r²SCAN run on GaN in the flat-layer P6_3/mmc-type hexagonal structure (planarity imposed), with Sr on 8.33% and Ge on 8.33% of cation sites, unstressed, disorder represented by a single Ga40Sr4Ge4N48 quasirandom cell (remark: not checked against measurements) finished: lattice parameter a = 3.395 angstrom, c-axis lattice constant = 4.713 angstrom